Calculated properties

At the r2SCAN level, O diffusion in the Σ9 symmetric tilt grain boundary of fcc Au with (114) boundary plane and [1-10] tilt axis (remark: this method missed its lab check) shows an energy barrier for interstitial oxygen migration parallel to [1-10] of 0.26 eV and an energy barrier for interstitial oxygen migration parallel to [22-1] of 0.74 eV.